First-principles data

formula & symmetry & system & method & remark & ⁴⁷Ti QCC [MHz] \\
\hline
rutile TiO2 & P42/mnm & F on O's site next to F on O's site, charge +1, spin 1/2, about C1 symmetry, nucleus: Ti with 6 O at 1.86 to 2.03 Å, 2.87 Å from the atom with the most spin & PBEsol on HSE06 geometries & not checked against measurements; this charge is never the stable one & 23.9 \\